DFT results

PBEsol run on tetragonal lead(II) titanate in P4mm, vanadium replacing Ti, 8.33% V-doped (remark: doubtful: it relaxed to a cell whose proportions differ from the given one's by over 8%) finished: calculated largest energy gap near the Fermi level = 1.210 eV, calculated electronic gap between occupied and empty levels = 0.376 eV